DFT results

Formula & Space group & Case & Functional & Remark & Electron affinity E$_{ea}$ calculated with a semilocal XC functional [eV] & IE (semilocal DFT) [eV] \\
\hline
BeZnAsI & Pna21 & (010) surface & r²SCAN+rVV10 & about 0.3 eV less on a face of like energy; a learned potential puts a cut that couldn't be used 0.06 J/m² lower & 3.22 & 5.80 \\
AlCsTe$_4$Zn$_2$ (100) surface & Ima2, no. 46 & - & r²SCAN+rVV10 & - & 1.24 & 3.68 \\
lutetium hafnium tantalum oxide (LuHfTaO$_6$) & Pc & (010) facet & r2SCAN meta-GGA & - & 4.02 & 7.95 \\
Cd$_2$Si$_2$SbAs$_3$(100) surface & Pc & - & r²SCAN+rVV10 & - & 3.99 & 5.05 \\
La$_5$O$_2$NS$_4$(001) surface & C2/m & - & r2SCAN meta-GGA & - & 3.67 & 5.37 \\
Ba$_2$SrTeO$_6$(001) surface & I4/m & - & r²SCAN+rVV10 & from the mean of two faces 0.5 eV apart; about 1.5 eV more on a face of like energy & 0.44 & 4.81 \\
hafnium zirconium oxide (HfZr$_3$O$_8$) & P-1 & (112) facet & r2SCAN meta-GGA & - & 2.92 & 7.15 \\
mercury gallium selenide (HgGa$_2$Se$_2$) & R-3m & (0001) facet & r²SCAN+rVV10 & - & 4.13 & 5.47 \\